Computed values

At the PBE+D3(BJ) level, a freestanding sheet of MoAsF (space group R3m) (3-layer) shows a nearest-neighbor distance averaged over all atoms of 2.311 Å, a separation of the outermost nuclei along the surface normal of 15.33 Å and an average interlayer distance d of 6.073 Å.
At the PBE+D3(BJ) level, a freestanding sheet of SnGe$_2$S$_3$Se$_3$ (space group P31m) (3-layer) shows a nearest-neighbor distance averaged over all atoms of 2.508 Å, a separation of the outermost nuclei along the surface normal of 14.78 Å and an average interlayer distance d of 5.908 Å.
According to PBE+D3(BJ), a freestanding sheet of BiSbSe$_2$Te (space group C2/m) (2-layer) has a nearest-neighbor distance averaged over all atoms of 2.882 Å, a separation of the outermost nuclei along the surface normal of 16.92 Å and an average interlayer distance d of 9.654 Å.
At the PBE level, the (100) surface of LaCuSb2 (space group P4/nmm) (8.8 Å film) shows a nearest-neighbor distance averaged over all atoms of 2.801 Å, a slab thickness between the outermost nuclei of 7.028 Å and a minimum atomic pair distance r$_{min}$ of 2.582 Å.
At the PBE level, the (11-20) surface of PdNi2 (space group P-3m1) (5.3 Å film) shows a nearest-neighbor distance averaged over all atoms of 2.437 Å, a slab thickness between the outermost nuclei of 4.188 Å and a minimum atomic pair distance r$_{min}$ of 2.369 Å.
According to r²SCAN, a BaCdAsF(100) slab (space group P4/nmm) (4.4-Å-thick slab) has a nearest-neighbor distance averaged over all atoms of 2.587 Å and a minimum atomic pair distance r$_{min}$ of 2.530 Å.
At the PBE level, the (001) surface of galena (PbS) (space group Fm-3m) (15.0 Å film) shows a nearest-neighbor distance averaged over all atoms of 2.857 Å, a slab thickness between the outermost nuclei of 11.80 Å and a minimum atomic pair distance r$_{min}$ of 2.813 Å.
At the PBE level, a Na$_3$AsSe$_4$(100) slab (space group P$\bar{4}$2$_1$c) (18.6-Å-thick slab) shows a nearest-neighbor distance averaged over all atoms of 2.601 Å, a slab thickness between the outermost nuclei of 17.90 Å and a minimum atomic pair distance r$_{min}$ of 2.335 Å.
At the PBE level, a W$_2$AlSi$_3$(110) slab (space group P4mm) (4.6-Å-thick slab) shows a nearest-neighbor distance averaged over all atoms of 2.561 Å, a slab thickness between the outermost nuclei of 2.851 Å and a minimum atomic pair distance r$_{min}$ of 2.537 Å.
According to PBE, an ordered Ta$_{0.5}$Nb$_{0.5}$C(11$\bar{2}$0) slab (space group P$\bar{6}$m2) (7.4-Å-thick slab) has a nearest-neighbor distance averaged over all atoms of 2.085 Å, a slab thickness between the outermost nuclei of 5.986 Å and a minimum atomic pair distance r$_{min}$ of 2.028 Å.
At the r²SCAN level, a LiMoC$_2$(11$\bar{2}$0) slab (space group R$\bar{3}$m) (6.1-Å-thick slab) shows a nearest-neighbor distance averaged over all atoms of 1.975 Å, a slab thickness between the outermost nuclei of 4.809 Å and a minimum atomic pair distance r$_{min}$ of 1.874 Å.
At the r²SCAN level, the (001) surface of rock-salt ZrN (space group Fm-3m) (9.1 Å film) shows a nearest-neighbor distance averaged over all atoms of 2.207 Å, a slab thickness between the outermost nuclei of 6.934 Å and a minimum atomic pair distance r$_{min}$ of 2.116 Å.